Simulation summary

a free-standing (211) film of 5 cation layers cut from antipolar orthorhombic (Pbca) ZrO2 (indexed on a 10.1 × 5.3 × 5.1 Å cell, bare) was studied in one-shot HSE06 on r2SCAN+rVV10 orbitals and geometries (remark: not checked against measurements; the k-mesh can miss a band edge), where its electron affinity E_vac − EC (bulk EC, avg. of both faces) equals 2.62 eV.

Within one-shot HSE06 on r2SCAN+rVV10 orbitals and geometries, a free-standing Hf0.5Zr0.5O2 slab (parent phase: polar orthorhombic Pca21, orientation: (001), cation layers: 6) (polar axis c, Hf and Zr in alternate planes, with 1 × (O replaced by N on the positive face and O replaced by F on the negative face) per 26 Å² cell) (remark: not checked against measurements; the k-mesh can miss a band edge) is found to have an EA (bulk band edge, positive polar face) of 3.02 eV and a depth of the bulk conduction band minimum below the vacuum level of the negative polar face of 2.57 eV.

Within r2SCAN+rVV10, a free-standing (100) film of 5 cation layers cut from monoclinic (P21/c) HfO2 (bare) (remark: not checked against measurements; the k-mesh can miss a band edge) is found to have an electron affinity Eea of the termination with the higher vacuum energy, using the bulk conduction band edge of 3.39 eV and an electron affinity E_vac − EC (bulk EC, lower of the two faces' vacuum levels) of 3.13 eV.